DFT results

| crystal | system | method | remark | shortest bond length Ru-Ru [Å] | longest bond length Ru-Ru [Å] | bond length Ru-N (to the adsorbate) [Å] |
|---|---|---|---|---|---|---|
| Ru(0001) slab with an ordered (2×2) overlayer of O adatoms in threefold hcp positions (¼ monolayer) | surface Ru atom (bonded to 9 Ru, and to N of the adsorbate; 1.2 Å below the adsorbate-free surface's top heavy atom) beside intact adsorbed N2O, adsorbed at an areal density of 0.99/nm² | r²SCAN+rVV10 | at best metastable, as a reacted form is lower | 2.60 | 2.71 | 2.04 |